DFT results

Crystal; Space group; Method; Result
Nb5CN4; R-3m; PET-OMat-S (machine-learned potential); "shear modulus (Hill average) 103.4 GPa; Young's modulus (Hill average) 275.6 GPa; elastic constant C11 407.3 GPa; elastic constant C12 184.2 GPa; elastic constant C13 231.3 GPa; elastic constant C33 369.8 GPa"
Ta3CdN; Cmcm; MACE-MPA-0 (machine-learned potential); "shear modulus (Hill average) 49.12 GPa; Young's modulus (Hill average) 135.5 GPa; Poisson's ratio (Hill average) 0.379; longitudinal speed of sound in a polycrystal 4.216 km/s; transverse speed of sound in a polycrystal 1.861 km/s; elastic Debye temperature 249.9 K"
KSrSb; P63/mmc; MACE-MPA-0 (machine-learned potential); "shear modulus (Hill average) 14.36 GPa; Young's modulus (Hill average) 35.74 GPa; elastic constant C11 39.32 GPa; elastic constant C12 17.40 GPa; elastic constant C13 13.99 GPa; elastic constant C33 40.05 GPa"
Rb2LiMnH6; P-3m1; DFT (PBEsol); "shear modulus (Hill average) 10.49 GPa; Young's modulus (Hill average) 26.15 GPa; elastic constant C11 36.66 GPa; elastic constant C12 12.22 GPa; elastic constant C13 -1.09 GPa; elastic constant C33 62.12 GPa"